Crystal, Space group, Case, Theory, Result
ordered CdSe0.5Te0.5, P-4m2, +3% isotropic strain within the (001) plane, DFT-PBEsol, lattice constant a 4.592 Å; lattice constant c 5.993 Å; density 5.670 g/cm³; mean distance to the nearest neighbour 2.713 Å; shortest distance from Cd to its first shell of neighbours 2.683 Å; longest distance from Cd to its first shell of neighbours 2.802 Å
ordered PdCoSe0.5S0.5Te, P3m1, -, PET-OMat-S (machine-learned potential), lowest optical phonon at the zone centre (negative if imaginary) -32.11 cm⁻¹
AsBInP, R3m, -, PET-MAD-S 1.6 (machine-learned potential), lowest optical phonon at the zone centre (negative if imaginary) 44.01 cm⁻¹
ordered Na0.5Li0.5MnO2, Imma, -, DFT (r2SCAN), "calculated gap between filled and empty bands at the mesh's k-points, which can be wider than the band gap (0 if under 0.1 eV) 0.00 eV"